## β-Si3N4(0001) with 6.0 NH2 and 6.0 NH per nm², etch step (*N)2(*NH)GeF + HF(g) → (*N)2GeF2···*NH2 (HF adding across the Ge-N back bond (to *NH); Ge in place of the reacting Si atom), 1.50 nm² cell
HSE06-D3(BJ)//r2SCAN+rVV10 with a CCSD(T) cluster correction results
remark: r2SCAN+rVV10 missed its lab check on barriers; a higher saddle may lie on the way
activation barrier (from the adsorbed state): 1.30 eV
transition-state energy (relative to the separated reactants): 0.59 eV
reverse barrier: 0.47 eV

## bare GaN(10-10), reaction MoO2Cl2 → MoO2Cl* + Cl* (dissociative adsorption), 0.99 nm² cell
HSE06-D3(BJ)//r2SCAN+rVV10 results
remark: r2SCAN+rVV10 missed its lab check on barriers; a higher saddle may lie on the way; the saddle covers only a later part of the step; the saddle may be that of another motion
activation barrier (from the start of the path): 0.50 eV
transition-state energy (relative to the separated reactants): -3.36 eV
reverse barrier: 0.32 eV